First-principles data

compound & space group & case & theory & thermopower at 600 K for electron doping of 10²⁰ cm⁻³ in the DOS scattering model [uV/K] & S (p = 10²⁰ cm⁻³, T = 600 K, τ⁻¹ ∝ DOS) [uV/K] \\
\hline
NdZnSbO & P4/nmm & temperature: 600, doping: 20 & scattering in proportion to the density of states in r2SCAN with spin-orbit coupling & -43 & 91 \\